Calculated properties

Task: estimate the transition-state theory on optB88-vdW//r2SCAN+rVV10 result for the reaction tBuCOOH → C5H10O2(CH3)* (in which the surface's Si-C bond parts, with what it took from the surface in brackets; tBuCOOH = pivalic acid) on SiOCH, modeled as methylated amorphous SiO2 with 2.8 Si-CH3 and 1.4 OH per nm² (1.45 nm² cell, gas at 10 Pa) (remark: r2SCAN+rVV10 missed its lab check on sticking probabilities; one patch of a glass that a learned potential made; the slab may have a lower form; with estimated vibrations).
Answer: log k (base 10, k in s⁻¹) for the surface reaction from the adsorbed state at 250 °C -20.5

Q: What does r2SCAN give for the 24 Ga atoms in amorphous InGaZnO4 (defect-free, quenched sample 3) (remark: not checked against measurements; a learned potential made the glass)?
A: The width (standard deviation) of the distribution of initial-state 1s shifts over gallium atoms is 0.23 eV, the most negative Ga 1s core-level binding-energy shift from the average (initial-state approximation) is -0.41 eV and the ΔBE_max(Ga 1s) (initial-state approximation, referenced to the site average) is 0.47 eV.